When the reaction O-AlCl2* + N2H4 → O-AlCl(NHNH2)* + HCl (co-reactant's ligand exchange; following O-H* + AlCl3 → O-AlCl2* + HCl; the grafted Al is bonded to one O and one OH of the surface) on (101)-oriented alpha-cristobalite SiO2 with a silanol number of 4.9 OH/nm2 (all single silanols) (simulation box cross-sectional area: 1.63 nm2) is calculated with r2SCAN+rVV10 (remark: not checked against measurements; includes a rearrangement of the surface), the energy of adsorption of the unreacted species (exothermic taken as negative) is -1.25 eV. When the etch step (*N)2(*NH)SiBr + H2O(g) → (*N)2(*NH)Si(OH) + HBr(g) (H2O replacing Br) on β-Si3N4(0001) (NH2: 6.0 nm⁻², NH: 6.0 nm⁻²) (simulation box with 1.50 nm² in-plane area) is calculated with HSE06-D3(BJ)//r2SCAN+rVV10 with a ωB97M-V cluster correction (remark: not checked against measurements), the adsorption energy of the pre-reaction complex (negative if exothermic) is -0.47 eV, the energy of the separated products relative to the separated reactants is 0.11 eV and the energy change on forming the adsorbed products from the separated reactants is -0.31 eV. We ran r2SCAN+rVV10 on the etch step (*Ge)(*GeH)2GeBr + HBr(g) → (*Ge)(*GeH)GeBr2 + *GeH2 (HBr breaking the Ge-Ge chain bond) on (110)-oriented germanium in which every top surface atom carries one H atom (simulation box with 1.36 nm² in-plane area) (remark: not checked against measurements) and found that its adsorption energy of the pre-reaction complex (negative if exothermic) is -0.25 eV and its E_rxn (product minus isolated reactants) is 1.09 eV. We ran ωB97M-V//r2SCAN+rVV10 on the reaction Si-H* + Sb(NMe2)3 → Si-Sb(NMe2)2* + HNMe2 (ligand exchange on a hydrogen-ended surface) on Si(100)-(2×1), with one H on each dimer atom (1.18 nm² cell) (remark: not checked against measurements) and found that its precursor-state adsorption energy before reaction (negative = bound) is -0.79 eV, its overall reaction energy, from separated reactants to separated products is -0.76 eV and its pre-desorption reaction energy, from separated reactants to adsorbed products is -0.51 eV.